Simulation summary

Within HSE, the As_N defect (site 2 of 2) in LiCaGaN₂ [P2₁/c] (substituted fraction x = 1/16) is found to have a lattice constant a of 5.848 Å, a lattice parameter b of 7.043 Å, a lattice parameter c of 5.995 Å, a mean distance between the dopant and its 4 nearest neighbours of 2.337 Å and a relative variation of the volume per atom of 5.548 %.